Simulation summary

| Formula | Symmetry | Case | Method | Remark | Result |
|---|---|---|---|---|---|
| Ta4NbW | P4/mmm | (110) surface, 4.6 Å film | DFT-LDA | - | work function φ 4.80 eV |
| Ga₅In₃P₅As₃ | Pmm2, no. 25 | neutral P-site vacancy (VP) (site 1 of 5), cell size N_atoms = 32 | GGA-PBEsol | doubtful | net spin magnetic moment per cell 0.411 μ_B; largest on-site spin moment 0.031 μ_B |
| Zr₃HfCN₃ | P4mm, no. 99 | - | GGA-PBEsol | - | lowest zone-center optical phonon frequency (negative if imaginary) 124.5 1/cm |
| Al₈Ga₃InAs₁₂ | Cm, no. 8 | - | HSE | doubtful: it includes the strain energy of another functional's geometry | heat of formation -0.57 eV per atom |
| ThCs₂I₆ | Fm3̄m, no. 225 | - | GGA-PBEsol | - | electron band mass 0.94 mₑ |
| Zn₂CdSe₃ | I4̄m2, no. 119 | neutral Zn self-interstitial (Znᵢ), 30-site supercell, all Δμ = 0 relative to the elemental phases | GGA-PBEsol | - | defect formation energy 2.19 eV |
| NiRh₃Ca₂ | R3̄m, no. 166 | neutral C at an interstitial site (Cᵢ), cell size N_atoms = 24 | HSE | - | N(E) within ~0.4 eV of E_F 0.405 states/eV per atom |
| HgGeS(112̄0) slab | P3m1, no. 156 | slab thickness = 5.3 Å | HSE | - | conduction band minimum below the vacuum level 4.01 eV |
| GaPtTi(112̄0) slab | P6₃/mmc, no. 194 | slab thickness = 6.5 Å | PET-MAD-S 1.6 (machine-learned potential) | - | surface formation energy 2.04 J m⁻² |
| Co2B2O5 | P-1 | Cr substituting for Co (site 2 of 2), 1 in 8 | GGA-PBEsol | doubtful: two programs disagree under PBEsol | largest on-site spin moment 2.477 μ_B |
| Cu₆Pd₅Pt(010) slab | Cmmm, no. 65 | slab thickness = 6.3 Å | HSE | doubtful | work function φ 5.02 eV |
| SnInNi₆ | P4/mmm, no. 123 | neutral Ni-site vacancy (VNi) (next to 8 Ni and 4 Sn), cell size N_atoms = 32 | GGA-PBEsol | - | N(E) within ~0.4 eV of E_F 1.121 states/eV per atom; DOS spin polarization near E_F -10.81 %; largest on-site spin moment 0.137 μ_B |